DFT results

Formula, Symmetry, Case, Functional, Remark, Result, expt.
alpha-Bi, -, "K(Bi), 1 out of 32", PBEsol, -, mean density of states in a window of roughly ±0.4 eV centred on EF 0.386 states/eV per atom, -
Sc4RhPd2Ga, R-3m, -, MACE-MPA-0 (machine-learned potential), -, lowest ω_opt(Γ) (< 0 if imaginary) 66.65 cm^-1, -
Mg₂TiO₄ (magnesium titanium oxide), "P4₁22, No. 91", "Zr(Ti), 1 out of 4", HSE06, -, computed widest band gap in the vicinity of the Fermi level 5.259 eV; computed HOMO-LUMO energy gap ΔEHL 5.259 eV, -
BaHfAsPO8, Cm, -, PBEsol, -, atomic volume 15.2 A^3/atom, -
LiNbO3-type ZnSnO₃, "R3c, No. 161", "Ru(Zn), 1 out of 8", HSE06, -, computed widest band gap in the vicinity of the Fermi level 2.617 eV; computed HOMO-LUMO energy gap ΔEHL 0.530 eV; net spin magnetic moment per cell 0.000 μB; maximum spin magnetic moment on a single atom 0.000 μB, undoped ZnSnO3 (R3c): band gap = 3.4 eV
ZnCdHg₄Se₂Te₄, "C2, No. 5", -, PET-OMAD-S (machine-learned potential), doubtful: it relaxed to a cell whose proportions differ from the given one's by over 8%, vt (polycrystal) 1.299 km/s; elastic-constant Debye temperature TD 142.2 K, -
In₄P₃As, "I2₁2₁2₁, No. 24", "Ge(As), 1 out of 4", r2SCAN, -, lattice parameter a 5.934 Å; unit cell dimension b 5.938 Å; c lattice constant 24.02 Å; average bond length at the dopant site (4 nearest neighbors) 2.612 Å; relative variation of the volume per atom 0.124 %, -
Cu3Au-type NbIr₃, -, "Li(Nb), 1 out of 8", r2SCAN, -, lattice parameter a 3.887 Å; average bond length at the dopant site (12 nearest neighbors) 2.748 Å; relative variation of the volume per atom -0.931 %, -
Ba₂MgCu₃As₄ (barium magnesium copper arsenide), "P-4m2, No. 115", "Cᵢ⁰, simulation box of 30 atoms", HSE06, -, mean density of states in a window of roughly ±0.4 eV centred on EF 0.209 states/eV per atom, -
Mg₃Ga₂O₆ (magnesium gallium oxide), "R3m, No. 160", "v(Mg)⁰ (site 1 of 3), simulation box of 33 atoms", r2SCAN+D4, -, computed widest band gap in the vicinity of the Fermi level 2.276 eV; computed HOMO-LUMO energy gap ΔEHL 0.000 eV, -
(100) In₂GaP₂As surface, "I-4m2, No. 119", slab thickness = 8.2 Å, HSE06, -, CBM depth below vacuum 3.75 eV, -
(110) Tl₂Cu₂GeTe₄ surface, "Fmm2, No. 42", slab thickness = 8.3 Å, PBEsol, -, CBM depth below vacuum 4.14 eV, -